Simulation summary

We ran HSE06 hybrid DFT on Br3ClNa2 (space group R-3m, rhombohedral) and found that its computed minimum direct band gap is 2.77 eV.
We ran r²SCAN+rVV10 on F7Tl3 (space group C2/c, monoclinic) and found that its bulk modulus B0 is 33 GPa.
When BaP12Rh4 (space group Im-3, cubic) is calculated with DFT (PBE), the volume is 16.0 A^3/atom.
When CuRh3Tm2 (space group R-3m, rhombohedral) is calculated with r2SCAN meta-GGA, the volume is 16.7 A^3/atom.
We ran DFT (PBE) on Ba2IKO6 (space group P2_1/c, monoclinic) and found that its theoretical density is 5.22 g/cm³, its formation energy ΔEcp relative to the most competing phases is -33 meV/atom and its cohesive energy is 4.20 eV per atom.
When Cl2Cu3O4Sr2 (space group I4/mmm, tetragonal) is calculated with r²SCAN+rVV10, the computed minimum direct band gap is 1.27 eV.
We ran r²SCAN+U on CuMg3Ni2O6 (space group C2/m, monoclinic) and found that its total magnetic moment per atom is 0.00 μB per atom.
We ran r²SCAN+rVV10 on Mg3Bi2 (space group Pn-3m) (no spin) and found that its computed energy gap is 0.19 eV. Experimentally, Mg3Bi2 (amorphous) has an optical gap of 0.42 eV (film, annealed at 200 K, 40.4 at.% Bi, optical absorption).